As measured, GaP (F-43m) has a Poisson's ratio of 0.305 (298 K), a longitudinal speed of sound of 6.32 km/s (298 K), a transverse speed of sound of 3.75 km/s and a Debye temperature of 446 K (300 K). cubic gallium(III) phosphide was studied in GFN1-xTB (tight binding), where its Poisson's ratio (Hill average) equals 0.273, its longitudinal speed of sound in a polycrystal equals 5.655 km/s, its transverse speed of sound in a polycrystal equals 3.159 km/s and its elastic Debye temperature equals 370.6 K.